First-principles data

tetragonal Ta3Ni4 intermetallic in No. 139, under biaxial strain of -0.8% in the (110) plane by SevenNet-l3i5 (machine-learned potential) → volume per atom 13.7 Å^3/atom